First-principles data

Pd2RuSi4 (R-3m) | PBEsol | density of states within about 0.2 eV of the Fermi level: 0.374 states/eV per atom
Au2V (Immm) | optB88-vdW (remark: not the ground state) | net moment: 0.6 μB/atom